PBEsol predicts that rhombohedral Al7PAs4Sb2 in R3m (remark: doubtful: the gap is so narrow that the bands may be inverted) has an electron band mass of 0.34 m₀.
r²SCAN+rVV10 gives tetragonal Cu4STe3 in P4mm (cell parameters taken from Fe4STe3) an electronic DOS in a window of about ±0.2 eV centered on the Fermi energy of 0.529 states/eV per atom.
LDA predicts that Cu3Au-type Ir3Sc (at a pressure of 2 GPa) has a calculated E_gap of 0.00 eV.
MN15-L predicts that tetragonal Ni2RhW in I4/mmm has an electronic DOS in a window of about ±0.2 eV centered on the Fermi energy of 0.646 states/eV per atom and an avg. Fermi velocity vF of 3.563 10⁵ m/s.
SCAN+rVV10 predicts that tetragonal WNb5 in P4/mmm has a mean atomic volume of 17.3 Å³/atom.
PET-MAD-S 1.6 (machine-learned potential) predicts that tetragonal BiLa2As in P4/mmm (at a pressure of 0.5 GPa) has a mean atomic volume of 32.5 Å³/atom.
PBEsol gives cubic Ga3ScN4 in P-43m a mean atomic volume of 12.1 Å³/atom.
PBEsol gives monoclinic K3AsP2 in C2/c (uniaxial strain ε = +1.6% along [100]) a longest center-to-vertex distance in the K coordination polyhedron of 3.680 Å and an average transverse strain of -0.750 %.
r2SCAN gives monoclinic SnGeSi4N8 in Pm (uniaxial strain ε = -0.5% along [100]) an electron band mass of 0.44 m₀.
PET-OMat-S (machine-learned potential) gives monoclinic Cd3SbI3 in Pm a formation energy from the elements of -0.51 eV/atom.
PBEsol gives tetragonal Ni3Co3FeMn in P4mm ((001) plane strained biaxially by +3.6%) a magnetic moment of 1.42 μB/atom.
PET-OMat-S+D3(BJ) (machine-learned potential) predicts that orthorhombic Mg2SbAs3 in Cmc2_1 has a formation energy from the elements of -0.15 eV/atom.